Computed values

With DFT-PBEsol, we obtain for ScSnTe (P4/nmm, tetragonal) (at 2 GPa) (remark: without LO-TO splitting) a top zone-centre optical mode of 210 1/cm.

Calculations on In4N2PSb (P3m1, trigonal) (-3% biaxial (0001) strain at constant perpendicular cell length) with DFT-r2SCAN (remark: without LO-TO splitting) yield a top zone-centre optical mode of 526 1/cm.

With DFT-PBEsol, we obtain for BiSeO (I4/mmm, tetragonal) (at 4 GPa) (remark: without LO-TO splitting) a top zone-centre optical mode of 407 1/cm.

With PET-MAD-S 1.6 (machine-learned potential), we obtain for WZn2Ag (P4/mmm) (remark: without LO-TO splitting) a top zone-centre optical mode of 199 1/cm.

With DFT-PBEsol, we obtain for WCoPt (Imm2, orthorhombic) (ε = +2% along [010], all other strain components zero) (remark: without LO-TO splitting) a top zone-centre optical mode of 224 1/cm.

Calculations on Ti2NbBi (P4/mmm, tetragonal) with HSE12s (remark: without LO-TO splitting) yield a top zone-centre optical mode of 261 1/cm.

Calculations on TaZnNi (P6_3/mmc, hexagonal) with DFT-HSE06 (remark: without LO-TO splitting) yield a top zone-centre optical mode of 234 1/cm.

Calculations on ordered AlAs0.25Sb0.75 (P-4m2, tetragonal) with PET-MAD-S 1.6 (machine-learned potential) (remark: without LO-TO splitting) yield a top zone-centre optical mode of 350 1/cm.

Calculations on ordered In0.4Al0.6P0.8Sb0.2 (R3m, rhombohedral) (biaxial ε_∥ = +2%, (11-20) plane) with DFT-r2SCAN (remark: without LO-TO splitting) yield a top zone-centre optical mode of 430 1/cm.

Calculations on Cd4S3Te (Cm) with DFT-HSE06 (remark: without LO-TO splitting) yield a top zone-centre optical mode of 278 1/cm.

With DFT-PBEsol, we obtain for Zr3NiO (Cmcm) (+1.5% biaxial strain in the (010) plane, other dimensions held) (remark: without LO-TO splitting) a top zone-centre optical mode of 413 1/cm.

Calculations on V4GaSnC2 (P-6m2, hexagonal) (using the V4GaGeC2 cell parameters) with DFT-r2SCAN (remark: without LO-TO splitting) yield a top zone-centre optical mode of 714 1/cm.

With optB86b-vdW, we obtain for ScZr2 (I4/mmm, tetragonal) (remark: without LO-TO splitting) a top zone-centre optical mode of 159 1/cm.

With PET-OMAD-S+D3(BJ) (machine-learned potential), we obtain for GaBP2 (R3m, rhombohedral) (remark: without LO-TO splitting) a top zone-centre optical mode of 723 1/cm.

Calculations on ScTiZr6Cu4 (I4mm, tetragonal) (biaxial ε_∥ = -2.4%, (001) plane) with DFT-r2SCAN (remark: without LO-TO splitting) yield a top zone-centre optical mode of 263 1/cm.

With DFT-r2SCAN, we obtain for TiIrRuGe (I-4m2, tetragonal) (using the TiIrCoGe cell parameters) (remark: without LO-TO splitting) a top zone-centre optical mode of 309 1/cm.

With DFT-HSE06, we obtain for LaIrZn (P-6m2, hexagonal) (uniaxial [1-100] strain of +2.4%) (remark: without LO-TO splitting) a top zone-centre optical mode of 223 1/cm.

Calculations on CsLiSnF6 (P312, trigonal) with DFT-r2SCAN (remark: without LO-TO splitting) yield a top zone-centre optical mode of 565 1/cm.

Calculations on Ag2CuGeTe4 (I-42m, tetragonal) with DFT-PBEsol (remark: without LO-TO splitting) yield a top zone-centre optical mode of 205 1/cm.

Calculations on ordered SnS1.5Te0.5 (Pm, monoclinic) (using the W2S3Te cell parameters) with r2SCAN+D3(BJ) (remark: without LO-TO splitting) yield a top zone-centre optical mode of 419 1/cm.

Calculations on BeZn2Ge3As6 (C2, monoclinic) with SevenNet-0 (machine-learned potential) (remark: without LO-TO splitting) yield a top zone-centre optical mode of 425 1/cm.

Calculations on SrCuIn3 (I4mm, tetragonal) with DFT-PBEsol (remark: without LO-TO splitting) yield a top zone-centre optical mode of 195 1/cm.

With DFT-HSE06, we obtain for Mg2LaCdP3 (P6_3/mmc, hexagonal) (using the Mg2LaZnP3 cell parameters) (remark: without LO-TO splitting) a top zone-centre optical mode of 412 1/cm.

Calculations on ordered TiRhAs0.5P0.5 (P-4m2, tetragonal) with HSEsol (remark: without LO-TO splitting) yield a top zone-centre optical mode of 347 1/cm.